* Fe2MnNi2Pd, (110) thin film, approximately 7 Å thick, indexed in the ordered unit cell, with Co on the outermost Mn sites: DFT (r2SCAN) net magnetization 1.8 μ_B/atom
* (11-20) Cd2HgSSe2 surface in P3m1, 10.6-Å-thick slab: TASK theoretical bandgap 1.9 eV